At the rVV10 level, HfCo2Au [P4/mmm] shows a calculated bandgap energy of 0.00 eV.
According to r²SCAN0, ScBiO4 [P2/c, monoclinic] has a calculated Eg (direct) of 3.631 eV.